{"formula": "O vacancy near the interface of m-HfO2(001) on a-SiO2", "case": "6.0 Å into the amorphous SiO2 from interface 1, total charge 0, reaction: Si-Si + H2 → Si-H + H-Si", "xc": "RPBE + transition-state theory with a kT/h prefactor", "remark": "one path at one site in one model; an end point may not be fully relaxed; the path dips below its start; the reactants have a lower arrangement; not checked against measurements", "common logarithm of the forward rate coefficient in s⁻¹, with zero-point correction, at 125 °C": -18.2, "common logarithm of the forward rate coefficient in s⁻¹, with zero-point correction, at 400 °C": -5.3}
{"formula": "free-standing Hf0.5Zr0.5O2 slab (parent phase: polar orthorhombic Pca21, orientation: (111), cation layers: 5)", "case": "polar c axis, alternating Hf/Zr planes, F⁻ and H⁺ added to the positive and negative faces respectively, 1 of each per 45 Å² surface cell", "xc": "r2SCAN+rVV10", "remark": "not checked against measurements; sensitive to the arrangement of H; the k-mesh can miss a band edge", "electron affinity of the P+ face measured from the bulk EC [eV]": 3.07, "electron affinity (EA) based on the bulk conduction band edge, on the face with negative polarisation charge [eV]": 1.88}
{"formula": "Sc-doped wurtzite GaN with Sc on 41.7% of cation sites", "case": "σ = 0, monodomain, single SQS configuration, Ga28Sc20N48", "xc": "DFT-r2SCAN", "remark": "the same calculation in r2SCAN+rVV10 missed its lab check", "piezoelectric charge constant d33 [pm/V]": 17.0, "piezoelectric charge constant d31 [pm/V]": -6.5, "piezoelectric charge constant d15 [pm/V]": -2.8, "thin-film piezoelectric coefficient d33,f along c, substrate-clamped [pm/V]": 9.07}
{"formula": "SiClI3 adsorbed on Si-terminated MnP-type RhSi(011) (axes b < a < c)", "xc": "detailed balance with unit sticking on rev-vdW-DF2", "remark": "this method missed its lab check on binding energies; some starts fell apart, so it may be short-lived", "log10(k_des/s⁻¹) at 200 °C": 7.4, "log10(k_des/s⁻¹) at 300 °C": 9.0, "log10(k_des/s⁻¹) at 400 °C": 10.1}
{"formula": "amorphous In-Ga-Zn oxide (In:Ga:Zn = 1:1:4)", "case": "O atom (bonded to 2 Ga and 2 Zn; 2.94 Å from the defect) at an O vacancy holding one H (charge +1; as H on metal; the missing O was bonded to 1 In, 1 Ga and 2 Zn; nearest metals Ga at 1.9 Å, Zn at 2.0 Å, In at 2.5 Å, Zn at 2.6 Å and Zn at 3.3 Å)", "xc": "DFT-r2SCAN", "remark": "such values missed their lab check; a learned potential made the glass", "¹⁷O quadrupolar coupling constant C_Q [MHz]": 2.73, "asymmetry ηQ of the quadrupole coupling tensor": 0.79}
{"formula": "gaseous TaBr5", "xc": "PBE0-D3(BJ)", "shortest center-to-ligand Ta-Br distance [Å]": 2.418, "d_max(Ta-Br), center to ligand [Å]": 2.469, "intrinsic atomic orbital (IAO) charge of the central Ta atom [e]": 1.09, "q_Bader(Ta), central atom [e]": 2.34}
{"formula": "glassy Zn2SiO4", "case": "reaction Si-O + H2O → Si-OH + H-O of one molecule with one Si-O bond, at one 1.62 Å bond picked as typical, with the attacked Si bonded to 4 O, and the leaving O to 1 Si and 2 Zn at angles of 120° and 141° to the bond, at the transition state", "xc": "r2SCAN+rVV10", "remark": "a learned potential made the glass; other bonds change too; the highest of 2 saddles; the attacked bond doesn't fully break", "Si–O distance (attacked atom to leaving atom) [Å]": 1.66, "Si(attacked)–O(molecule) distance [Å]": 2.86, "internuclear distance r from the transferred H to the O of the attacking molecule [Å]": 1.39, "distance between the leaving O and the transferred H [Å]": 1.10}
{"formula": "substitutional Ru at a site 2.1 Å below the Mo(110) surface", "xc": "r2SCAN+rVV10 on rescaled rev-vdW-DF2 geometries", "remark": "the same calculation in rev-vdW-DF2 missed its lab check on pure metals", "substitutional energy of Ru at the Mo site (μ_Ru and μ_Mo from the pure solids) [eV]": 0.67, "ΔE_seg (this site minus the equivalent site at 4.4 Å depth) [eV]": 0.05}
{"formula": "Cu-Pt compound Cu3Pt", "sg": "Pm-3m", "case": "γ-line for a rigid shift of 1/2[1-10] on the (111) plane, interlayer distance across the slip plane: 2.13 Å", "xc": "RPBE on r2SCAN geometries", "remark": "not checked against measurements", "unstable stacking-fault energy, relaxed only along the normal [mJ/m²]": 528, "generalised stacking fault energy at complete slip, with relaxation restricted to the normal direction [mJ/m²]": 55.5}
{"formula": "w-ZnO containing uncompensated V_O at 2.08% of the O sites", "case": "Zn48O47 supercell, zero stress", "xc": "DFT-HSE06", "remark": "not checked against measurements", "ε⊥(0) relative to c at fixed strain": 8.59, "static dielectric constant along c at fixed strain": 9.50}
{"formula": "atomic hydrogen adsorbed on ruthenium (0001) with oxygen preadsorbed at 12.6 atoms/nm²", "case": "A = 1.59 nm²", "xc": "rev-vdW-DF2", "adsorbate net charge from Bader charge analysis [e]": -0.15, "change in surface work function after adsorption [eV]": -0.04, "top harmonic vibrational frequency of the adsorbed species [cm^-1]": 1224}
{"formula": "wurtzite AlN alloyed with Zn and Mo at 6.25% and 2.08% of the cation sites, respectively", "case": "no applied stress, one quasirandom Al44Zn3MoN48 supercell, lowest-energy route found for polarity inversion of 48 f.u., path unconstrained", "xc": "HSE06 on r2SCAN+rVV10 geometries", "calculated energy band gap (at the transition state) [eV]": 2.19}
{"formula": "pseudomorphic Al0.25Ga0.75As on GaAs(001)", "case": "As atom (bonded to 1 Al at 2.45 Å and 3 Ga at 2.46 Å; 7.8 Å into the Al0.25Ga0.75As from the interface) in a stack", "xc": "r2SCAN ΔSCF on HSE06 geometries", "remark": "atoms' shifts narrowly missed their lab check; one small model of the interface; the alloy is an ordered stand-in; includes this model's interface dipole", "core-level shift (CLS) of As 3d from its mean binding energy at interior sites of the GaAs [eV]": -0.03}
{"formula": "gas-phase reaction SiMe3(OtBu) → SiMe2(OtBu) + Me", "xc": "r2SCAN-D4//PBE0-D3(BJ)", "bond dissociation energy at 298 K (as an enthalpy) [kJ/mol]": 356.5}
{"formula": "zinc-blende aluminum phosphide", "case": "Sn dopant on a P site, q = -1, defect density 1×10²⁰ cm⁻³, without phonon-carrier scattering", "xc": "HSE06 (partly with r2SCAN force constants) + T-matrix and Boltzmann transport", "remark": "the same calculation in r2SCAN missed its lab check on dopants that give free carriers; the defect's scattering is probably a little low", "phonon thermal conductivity at room temperature with defect-induced force-constant changes but no mass difference [W/(m K)]": 73.8}
{"formula": "substitutional defect Sc_W in an unsupported 2H-WSe2 sheet one monolayer thick", "xc": "DFT-HSE06", "remark": "the spin is unsure; such sites, shapes and spins missed their lab check", "net magnetic moment from spin at q = 0 [Bohr magnetons]": 3, "net magnetic moment from spin at q = -1 [Bohr magnetons]": 2}